Relaxed structures from a DFT study of Nb on Si's site at the 90° Shockley partial in Si (Fd-3m)

They can include metastable forms and reference structures, such as a clean host or a free molecule. Learned potentials proposed many of the starting structures, and made any amorphous part.

The defect in the dipole's cell (NbSi575, charge +1), relaxed in r2SCAN:
576
Lattice="18.8433 -18.9121 -0.0004 21.0148 18.9121 -0.0003 0 0 15.3992" pbc="T T T"
Si 16.444 -12.999 0.038
Si 23.08 -12.992 0.044
Si 18.662 -12.208 0.034
Si 25.253 -12.159 0.038
Si 11.928 -9.853 0.026
Si 7.477 -6.652 0.048
Si 9.708 -5.785 0.044
Si 30.723 3.357 0.037
Si 30.716 5.782 0.031
Si 32.943 6.657 0.039
Si 26.256 9.064 0.001
Si 28.496 9.861 0.029
Si 15.177 12.161 0.032
Si 21.756 12.212 0.035
Si 17.343 13.005 0.031
Si 23.97 13.001 0.045
Si 21.003 -16.151 0.095
Si 16.532 -15.36 0.074
Si 9.697 -3.369 0.066
Si 31.775 -2.863 0.12
Si 5.066 -2.746 0.105
Si 37.872 -0.397 0.137
Si 35.57 0.375 0.149
Si 35.329 2.742 0.074
Si 8.646 2.9 0.128
Si 4.336 3.568 0.098
Si 17.235 15.358 0.079
Si 23.869 15.361 0.086
Si 19.411 16.166 0.081
Si 2.474 0.404 0.184
Si 4.734 -0.39 0.257
Si 31.283 -0.576 0.399
Si 9.09 0.621 0.531
Si 11.361 0.63 1.423
Si 29.07 -0.624 1.484
Si 15.747 -0.395 1.696
Si 26.427 -3.595 1.828
Si 13.151 -3.472 1.824
Si 19.899 -3.544 1.836
Si 28.636 -2.903 1.811
Si 15.452 -2.741 1.823
Si 22.134 -2.737 1.833
Si 22.379 -0.385 1.791
Si 18.011 0.393 1.764
Si 24.619 0.421 1.767
Si 18.286 2.741 1.82
Si 24.958 2.764 1.842
Si 11.775 2.912 1.784
Si 20.521 3.55 1.837
Si 13.989 3.598 1.804
Si 14.052 5.937 1.843
Si 15.293 -9.84 1.925
Si 21.943 -9.848 1.919
Si 28.521 -9.799 1.87
Si 17.525 -9.056 1.916
Si 24.139 -9.042 1.911
Si 30.743 -6.792 1.87
Si 17.559 -6.693 1.877
Si 24.161 -6.699 1.875
Si 13.087 -5.854 1.878
Si 19.792 -5.903 1.872
Si 26.366 -5.931 1.856
Si 27.251 3.519 1.864
Si 20.632 5.909 1.871
Si 27.331 5.889 1.898
Si 29.598 6.628 1.949
Si 16.259 6.7 1.866
Si 22.864 6.703 1.883
Si 9.685 6.798 1.862
Si 16.284 9.044 1.904
Si 22.901 9.066 1.918
Si 11.905 9.805 1.87
Si 18.478 9.854 1.913
Si 25.131 9.852 1.931
Si 17.679 -16.145 2.004
Si 19.88 -15.353 2.008
Si 13.088 -13.018 1.969
Si 19.778 -12.997 1.965
Si 15.315 -12.211 1.959
Si 21.978 -12.202 1.961
Si 10.816 -9.025 1.953
Si 10.829 -6.619 1.957
Si 32.919 -5.981 1.954
Si 6.321 -5.884 1.979
Si 32.863 -3.649 2.018
Si 6.246 -3.511 2.016
Si 34.988 -2.755 2.016
Si 8.467 -2.646 2.026
Si 31.95 2.663 2.002
Si 5.435 2.77 2.033
Si 34.173 3.522 1.995
Si 7.565 3.662 2.04
Si 7.506 5.993 1.969
Si 29.613 9.034 1.952
Si 18.443 12.209 1.951
Si 25.109 12.222 1.964
Si 20.639 13.006 1.962
Si 20.527 15.363 2.002
Si 22.725 16.155 2.014
Si 1.378 -0.4 2.087
Si 38.966 0.403 2.062
Si 34.591 -0.413 2.152
Si 5.805 0.424 2.203
Si 32.307 0.32 2.285
Si 8.085 -0.309 2.389
Si 12.375 -0.303 3.42
Si 28.05 0.322 3.472
Si 25.757 -0.394 3.628
Si 14.67 0.408 3.596
Si 25.424 -2.737 3.741
Si 12.027 -2.645 3.74
Si 19.079 -0.4 3.705
Si 21.329 0.412 3.724
Si 14.996 2.752 3.722
Si 17.221 3.535 3.747
Si 10.772 3.759 3.736
Si 18.638 -9.842 3.846
Si 25.224 -9.826 3.84
Si 27.421 -9.052 3.797
Si 14.171 -9.047 3.846
Si 20.853 -9.049 3.839
Si 14.2 -6.666 3.808
Si 20.885 -6.691 3.802
Si 27.426 -6.732 3.782
Si 29.644 -6.052 3.78
Si 16.455 -5.902 3.798
Si 23.1 -5.887 3.795
Si 29.655 -3.748 3.751
Si 16.555 -3.539 3.755
Si 23.204 -3.53 3.76
Si 18.817 -2.751 3.759
Si 28.399 2.667 3.757
Si 21.605 2.763 3.763
Si 23.863 3.557 3.773
Si 17.327 5.889 3.783
Si 23.97 5.919 3.808
Si 10.778 6.064 3.776
Si 12.998 6.74 3.775
Si 19.539 6.698 3.798
Si 26.221 6.693 3.825
Si 13.003 9.06 3.797
Si 19.574 9.056 3.832
Si 15.2 9.833 3.831
Si 21.788 9.852 3.846
Si 20.999 -16.151 3.941
Si 16.552 -15.348 3.926
Si 16.453 -12.988 3.889
Si 23.079 -12.992 3.892
Si 18.669 -12.202 3.885
Si 25.252 -12.159 3.887
Si 11.932 -9.846 3.877
Si 7.478 -6.653 3.898
Si 9.708 -5.785 3.894
Si 9.696 -3.369 3.916
Si 35.353 2.762 3.933
Si 30.729 3.39 3.898
Si 4.333 3.568 3.946
Si 30.72 5.804 3.887
Si 32.952 6.667 3.891
Si 26.255 9.069 3.856
Si 28.498 9.859 3.879
Si 15.173 12.168 3.872
Si 21.757 12.213 3.88
Si 17.345 13.001 3.882
Si 23.971 13.001 3.893
Si 17.245 15.353 3.929
Si 23.869 15.361 3.932
Si 19.419 16.164 3.938
Si 31.783 -2.888 3.953
Si 5.066 -2.745 3.95
Si 37.931 -0.393 4.014
Si 2.466 0.403 4.017
Si 8.645 2.899 3.978
Si 4.728 -0.39 4.096
Si 35.67 0.405 4.053
Si 31.338 -0.607 4.305
Si 9.088 0.621 4.382
Si 29.1 -0.614 5.307
Si 11.358 0.629 5.274
Si 15.744 -0.395 5.549
Si 22.436 -0.385 5.633
Si 18.006 0.395 5.62
Si 24.708 0.409 5.587
Si 11.773 2.911 5.635
Si 28.521 -9.796 5.719
Si 30.742 -6.783 5.715
Si 17.564 -6.689 5.728
Si 24.169 -6.692 5.723
Si 13.088 -5.852 5.728
Si 19.798 -5.899 5.723
Si 26.374 -5.921 5.702
Si 26.443 -3.583 5.669
Si 13.15 -3.472 5.674
Si 19.908 -3.54 5.688
Si 28.656 -2.89 5.651
Si 15.451 -2.74 5.673
Si 22.146 -2.733 5.684
Si 18.284 2.744 5.672
Si 24.979 2.756 5.686
Si 27.277 3.492 5.689
Si 13.988 3.598 5.656
Si 20.52 3.552 5.689
Si 14.051 5.938 5.697
Si 20.63 5.911 5.722
Si 27.343 5.872 5.739
Si 16.261 6.694 5.711
Si 22.862 6.705 5.735
Si 9.684 6.799 5.712
Si 16.289 9.034 5.743
Si 11.903 9.812 5.72
Si 13.095 -13.01 5.822
Si 19.786 -12.991 5.816
Si 15.322 -12.205 5.81
Si 21.983 -12.197 5.812
Si 15.297 -9.835 5.776
Si 21.948 -9.842 5.769
Si 17.53 -9.052 5.767
Si 10.818 -9.022 5.804
Si 24.144 -9.036 5.761
Si 10.829 -6.617 5.808
Si 32.923 -5.985 5.802
Si 6.319 -5.881 5.827
Si 7.505 5.993 5.819
Si 29.602 6.632 5.806
Si 29.613 9.038 5.806
Si 22.899 9.068 5.769
Si 18.482 9.849 5.761
Si 25.13 9.854 5.784
Si 18.451 12.203 5.796
Si 25.107 12.225 5.816
Si 20.646 13.003 5.81
Si 17.693 -16.139 5.859
Si 19.89 -15.346 5.86
Si 32.867 -3.652 5.861
Si 6.243 -3.509 5.864
Si 34.996 -2.759 5.865
Si 8.465 -2.645 5.876
Si 1.413 -0.397 5.941
Si 39.024 0.415 5.924
Si 31.966 2.674 5.852
Si 5.432 2.77 5.882
Si 34.188 3.532 5.851
Si 7.562 3.661 5.889
Si 20.54 15.358 5.852
Si 22.735 16.155 5.864
Si 34.632 -0.414 6.016
Si 5.794 0.423 6.05
Si 32.354 0.337 6.148
Si 8.078 -0.308 6.237
Si 12.371 -0.303 7.27
Si 28.114 0.352 7.31
Si 14.665 0.406 7.445
Si 19.096 -0.4 7.548
Si 25.807 -0.393 7.49
Si 27.426 -9.043 7.647
Si 27.433 -6.721 7.631
Si 29.651 -6.04 7.632
Si 16.456 -5.9 7.647
Si 23.11 -5.882 7.645
Si 29.672 -3.731 7.596
Si 16.555 -3.537 7.604
Si 23.219 -3.525 7.612
Si 18.819 -2.749 7.607
Si 25.447 -2.732 7.59
Si 12.025 -2.645 7.59
Si 21.358 0.409 7.56
Si 14.995 2.75 7.572
Si 28.424 2.69 7.609
Si 21.613 2.761 7.609
Si 17.218 3.539 7.598
Si 23.874 3.55 7.615
Si 10.77 3.76 7.585
Si 17.324 5.895 7.636
Si 10.777 6.065 7.625
Si 12.994 6.748 7.627
Si 19.538 6.7 7.649
Si 13 9.071 7.649
Si 16.459 -12.985 7.741
Si 23.082 -12.988 7.744
Si 18.674 -12.198 7.736
Si 25.255 -12.154 7.738
Si 11.934 -9.843 7.728
Si 18.642 -9.838 7.697
Si 25.229 -9.82 7.69
Si 14.173 -9.045 7.697
Si 20.858 -9.045 7.69
Si 14.201 -6.664 7.658
Si 20.892 -6.687 7.653
Si 7.475 -6.649 7.747
Si 9.707 -5.784 7.744
Si 30.729 5.803 7.742
Si 23.973 5.913 7.654
Si 26.227 6.676 7.669
Si 32.957 6.671 7.744
Si 19.574 9.057 7.684
Si 26.258 9.06 7.704
Si 15.209 9.811 7.671
Si 21.787 9.854 7.697
Si 28.495 9.866 7.727
Si 15.195 12.137 7.697
Si 21.757 12.213 7.733
Si 17.358 12.992 7.726
Si 23.97 13.004 7.745
Si 21.003 -16.149 7.795
Si 16.559 -15.344 7.78
Si 9.695 -3.368 7.765
Si 31.804 -2.883 7.804
Si 5.066 -2.744 7.804
Si 35.364 2.762 7.787
Si 8.643 2.9 7.827
Si 30.754 3.385 7.761
Si 4.337 3.571 7.798
Si 17.262 15.343 7.769
Si 23.87 15.363 7.786
Si 19.433 16.163 7.783
Si 37.97 -0.391 7.854
Si 2.474 0.406 7.881
Si 35.726 0.41 7.896
Si 4.732 -0.389 7.955
Si 31.463 -0.587 8.197
Si 9.084 0.621 8.23
Si 11.355 0.629 9.123
Si 29.146 -0.601 9.182
Si 15.745 -0.395 9.393
Si 24.721 0.407 9.436
Si 26.449 -3.571 9.531
Si 13.149 -3.471 9.524
Si 19.907 -3.54 9.535
Si 28.671 -2.874 9.506
Si 15.451 -2.74 9.521
Si 22.147 -2.733 9.53
Si 22.443 -0.386 9.48
Si 18.009 0.395 9.459
Si 18.286 2.744 9.519
Si 24.982 2.755 9.536
Si 11.773 2.911 9.484
Si 27.28 3.483 9.543
Si 13.987 3.596 9.503
Si 20.521 3.552 9.534
Si 14.052 5.935 9.543
Si 15.296 -9.838 9.626
Si 21.952 -9.839 9.62
Si 28.523 -9.792 9.569
Si 17.528 -9.054 9.617
Si 24.151 -9.029 9.612
Si 30.747 -6.764 9.568
Si 17.563 -6.69 9.577
Si 24.177 -6.684 9.576
Si 32.953 -6.043 9.629
Si 13.087 -5.852 9.578
Si 19.797 -5.899 9.571
Si 26.388 -5.911 9.555
Si 20.631 5.91 9.569
Si 27.344 5.868 9.592
Si 29.598 6.644 9.647
Si 16.259 6.7 9.566
Si 22.863 6.703 9.58
Si 9.686 6.802 9.563
Si 16.286 9.043 9.602
Si 22.9 9.067 9.617
Si 11.901 9.824 9.578
Si 18.481 9.85 9.613
Si 25.131 9.852 9.63
Si 17.692 -16.141 9.714
Si 19.89 -15.347 9.713
Si 13.094 -13.019 9.672
Si 19.786 -12.99 9.668
Si 15.32 -12.21 9.661
Si 21.985 -12.194 9.663
Si 10.817 -9.021 9.654
Si 10.829 -6.616 9.657
Si 6.319 -5.882 9.678
Si 32.919 -3.732 9.655
Si 6.244 -3.51 9.716
Si 35.023 -2.77 9.705
Si 8.465 -2.645 9.727
Si 31.979 2.623 9.713
Si 5.436 2.772 9.734
Si 34.187 3.518 9.705
Si 7.565 3.664 9.741
Si 7.507 5.997 9.669
Si 29.61 9.045 9.651
Si 18.448 12.203 9.652
Si 25.108 12.223 9.664
Si 20.643 13.004 9.663
Si 20.536 15.359 9.707
Si 22.732 16.156 9.719
Si 1.405 -0.396 9.803
Si 34.704 -0.42 9.839
Si 39.009 0.41 9.793
Si 5.8 0.425 9.905
Si 8.081 -0.308 10.09
Si 32.463 0.28 10.081
Si 12.373 -0.303 11.118
Si 28.077 0.321 11.242
Si 14.668 0.407 11.292
Si 12.026 -2.644 11.44
Si 19.086 -0.4 11.39
Si 25.778 -0.412 11.36
Si 21.342 0.411 11.396
Si 14.996 2.75 11.42
Si 17.219 3.538 11.446
Si 10.771 3.759 11.435
Si 18.638 -9.843 11.547
Si 25.243 -9.802 11.541
Si 14.17 -9.047 11.546
Si 20.854 -9.049 11.539
Si 27.446 -9.018 11.497
Si 14.2 -6.666 11.507
Si 20.887 -6.691 11.501
Si 27.462 -6.683 11.485
Si 29.69 -5.976 11.493
Si 16.454 -5.901 11.496
Si 23.103 -5.887 11.495
Si 29.717 -3.626 11.477
Si 16.554 -3.538 11.452
Si 23.203 -3.531 11.461
Si 18.816 -2.75 11.453
Si 25.431 -2.747 11.451
Nb 30.571 -0.853 11.523
Si 28.419 2.678 11.472
Si 21.609 2.762 11.455
Si 23.869 3.554 11.461
Si 17.325 5.893 11.486
Si 23.971 5.917 11.501
Si 10.779 6.064 11.475
Si 12.998 6.74 11.473
Si 19.539 6.699 11.498
Si 26.224 6.684 11.515
Si 13.005 9.061 11.493
Si 19.574 9.057 11.535
Si 15.204 9.826 11.535
Si 21.787 9.853 11.546
Si 21.007 -16.146 11.646
Si 16.548 -15.354 11.632
Si 16.451 -12.994 11.592
Si 23.089 -12.981 11.594
Si 18.667 -12.204 11.587
Si 25.264 -12.142 11.588
Si 11.932 -9.846 11.577
Si 7.476 -6.651 11.598
Si 9.707 -5.784 11.594
Si 9.695 -3.368 11.616
Si 31.986 -2.908 11.604
Si 35.354 2.74 11.641
Si 30.739 3.408 11.587
Si 4.341 3.576 11.649
Si 30.717 5.816 11.575
Si 32.95 6.667 11.589
Si 26.256 9.065 11.551
Si 28.496 9.863 11.579
Si 15.182 12.158 11.58
Si 21.756 12.212 11.584
Si 17.352 12.994 11.584
Si 23.97 13.002 11.594
Si 17.249 15.342 11.634
Si 23.87 15.361 11.636
Si 19.422 16.161 11.64
Si 5.066 -2.745 11.654
Si 37.943 -0.396 11.73
Si 2.475 0.407 11.735
Si 8.645 2.899 11.677
Si 4.733 -0.389 11.805
Si 35.679 0.381 11.785
Si 9.088 0.621 12.081
Si 11.359 0.629 12.973
Si 15.745 -0.395 13.242
Si 22.408 -0.386 13.318
Si 18.009 0.395 13.308
Si 24.666 0.416 13.283
Si 11.774 2.911 13.334
Si 28.522 -9.795 13.419
Si 30.745 -6.781 13.421
Si 17.557 -6.697 13.426
Si 24.169 -6.69 13.424
Si 13.087 -5.853 13.427
Si 19.791 -5.904 13.421
Si 26.38 -5.921 13.409
Si 26.442 -3.585 13.379
Si 13.15 -3.472 13.373
Si 19.899 -3.544 13.383
Si 28.658 -2.862 13.413
Si 15.451 -2.74 13.37
Si 22.136 -2.736 13.38
Si 28.944 -0.533 13.359
Si 18.286 2.744 13.368
Si 24.967 2.76 13.384
Si 27.263 3.495 13.396
Si 13.989 3.596 13.353
Si 20.521 3.551 13.383
Si 14.053 5.935 13.394
Si 20.631 5.91 13.419
Si 27.338 5.875 13.435
Si 16.26 6.698 13.416
Si 22.863 6.704 13.43
Si 9.685 6.8 13.411
Si 11.903 9.811 13.412
Si 13.069 -13.047 13.518
Si 19.784 -12.993 13.517
Si 15.3 -12.228 13.508
Si 21.983 -12.197 13.512
Si 15.286 -9.851 13.475
Si 21.949 -9.842 13.468
Si 17.52 -9.062 13.466
Si 10.816 -9.024 13.503
Si 24.146 -9.034 13.461
Si 10.829 -6.618 13.506
Si 32.925 -5.997 13.512
Si 6.319 -5.882 13.529
Si 31.997 0.165 13.548
Si 31.902 2.586 13.514
Si 34.136 3.479 13.541
Si 7.507 5.995 13.518
Si 29.598 6.632 13.5
Si 16.286 9.041 13.455
Si 29.611 9.038 13.504
Si 22.899 9.067 13.467
Si 18.481 9.851 13.465
Si 25.13 9.853 13.48
Si 18.446 12.204 13.506
Si 25.108 12.223 13.514
Si 20.642 13.002 13.514
Si 17.689 -16.144 13.563
Si 19.887 -15.348 13.562
Si 32.874 -3.67 13.607
Si 6.244 -3.51 13.567
Si 34.988 -2.745 13.553
Si 8.466 -2.646 13.577
Si 34.432 -0.431 13.637
Si 39.009 0.409 13.645
Si 5.436 2.771 13.584
Si 7.565 3.663 13.589
Si 20.534 15.357 13.557
Si 22.73 16.154 13.568
Si 1.405 -0.398 13.654
Si 5.801 0.424 13.755
Si 8.082 -0.309 13.94
Si 12.376 -0.303 14.969
Si 14.671 0.406 15.144
Si 19.082 -0.401 15.241
Si 25.644 -0.397 15.228
Si 27.868 0.394 15.192
Si 27.422 -9.053 15.348
Si 27.426 -6.734 15.337
Si 29.645 -6.064 15.337
Si 16.453 -5.903 15.346
Si 23.096 -5.892 15.345
Si 29.666 -3.762 15.329
Si 16.552 -3.539 15.302
Si 23.196 -3.537 15.309
Si 18.815 -2.752 15.304
Si 25.417 -2.749 15.299
Si 12.027 -2.645 15.29
Si 21.335 0.411 15.252
Si 14.997 2.75 15.271
Si 28.368 2.707 15.338
Si 21.605 2.762 15.306
Si 17.221 3.537 15.297
Si 23.864 3.555 15.315
Si 10.772 3.76 15.284
Si 17.326 5.893 15.337
Si 10.779 6.065 15.324
Si 12.997 6.743 15.321
Si 19.54 6.698 15.349
Si 13.002 9.065 15.342
Si 18.634 -9.847 15.395
Si 25.225 -9.825 15.391
Si 14.167 -9.051 15.395
Si 20.85 -9.053 15.388
Si 14.198 -6.669 15.356
Si 20.881 -6.695 15.35
Si 23.97 5.917 15.352
Si 26.223 6.684 15.366
Si 19.574 9.056 15.386
Si 15.202 9.828 15.383
Si 21.787 9.852 15.397
